First-principles data

When cubic VCl in Fm-3m, no. 225 is calculated with LDA (remark: not the ground state; doubtful), the E$_f$ is 0.06 eV per atom.